Calculated properties

DD-PBE0 on HSE06 geometries run on zinc-blende silicon carbide, Pt_Si center, 3C polytype, charge 0, spin 1, about Cs symmetry, nucleus: Pt with 4 C at 2.04 to 2.05 Å, part of the defect and with the most spin (remark: the ground state is unsure) finished: spin-up minus spin-down electron count in the atom's Voronoi cell = 0.563 electrons